Q: What does HSE06 hybrid DFT give for CdAs4 (P41212)?
A: The calculated energy gap is 0.93 eV.

Task: estimate the r2SCAN meta-GGA result for Pr2Ni12Si7 (P-6).
Answer: cell volume per atom 13.0 Å³/atom

Q: What does r2SCAN meta-GGA give for ScTiSb (P4/nmm)?
A: The calculated density is 5.66 g/cc, the signed distance to the hull of all other phases (positive above) is -17 meV per atom, the energy of cohesion is 4.57 eV atom⁻¹ and the density of states at the Fermi level is 0.73 per eV per atom.

Q: What does r2SCAN+U give for KSrMnO4 (P212121)?
A: The bulk modulus K is 63 GPa.

Q: What does HSE06 hybrid DFT give for CaAl2Se4 (Cccm)?
A: The calculated energy gap is 3.90 eV.

Q: What does a search for surface states (r2SCAN) give for Ga3AlN4 (Pm)?
A: The calculated band gap at the surface is 2.41 eV.

Q: What does r2SCAN+U give for Cr2UO6 (P-31m)?
A: The maximum atomic magnetic moment μ_max is 2.36 Bohr magnetons, the saturation magnetization is 0.00 T and the energy of the lowest non-ferromagnetic order relative to the ferromagnetic state is -37 meV per magnetic atom.

Q: What does r2SCAN meta-GGA give for the (110) surface of Th5Co2 (C2/c) (no spin) (remark: perhaps lowered by a distortion)?
A: The surface energy σ is 1.28 J/m^2.

Task: estimate the r2SCAN meta-GGA result for sodium bromite (P21/c).
Answer: magnetic moment 0.00 μ_B/atom

Q: What does r2SCAN+rVV10 give for TlTa2S4 (Imm2)?
A: The modulus of rigidity is 33 GPa and the elastic modulus is 84 GPa.

Task: estimate the r2SCAN+rVV10, averaged at 300 K result for Cd4OS3 (Pmn21).
Answer: average hole effective mass 1.15 m_e

Task: estimate the r2SCAN meta-GGA result for the (110) surface of Lu3Ga5O12 (Ia-3d).
Answer: surface energy σ 2.02 J/m^2

Task: estimate the RPBE result for a (0 0 1) slab of Hf2Pd (I4/mmm).
Answer: ΔE_C (RPBE) 0.937 eV, adsorption energy of CH3 calculated with the RPBE functional 0.48 eV and RPBE adsorption energy of C relative to that of CH3 0.46 eV

Q: What does r2SCAN meta-GGA give for LiMg24Ni7O32 (P4/mmm)?
A: The calculated density is 4.29 g/cc, the signed distance to the hull of all other phases (positive above) is 3 meV per atom and the energy of cohesion is 5.15 eV atom⁻¹.

Q: What does r2SCAN+rVV10 give for InAlTe2 (I4/mcm)?
A: The cell volume per atom is 30.3 Å³/atom.

Task: estimate the the study of adsorption in HSE06+D4 (starting from r2SCAN+rVV10's structures) result for a (0 0 1) slab of scheelite hafnium germanate.
Answer: adsorption energy of hydrogen from HSE06 with the D4 dispersion correction 0.73 eV